Within rev-vdW-DF2, acetic acid on clean Rh(111) (molecular adsorption, coverage 1.01 nm⁻²) is found to have a shortest bond from adsorbate O to surface Rh of 2.13 Å.